Computed values

Formula  Case  Theory  Shortest Sb–C bond length (central atom to ligand) [Å]  Longest Sb(center)–C(ligand) distance [Å]  Distance between the antimony and nitrogen atoms [Å]  C–Sb–C angle [°]  Smallest angle subtended at antimony by its carbon and nitrogen neighbours [°]  Largest C–Sb–N bond angle [°]
gaseous SbMe2(NEt2)  name: (diethylamido)dimethylantimony  ωB97X-D3(BJ)  2.135  2.145  2.015  94  96  100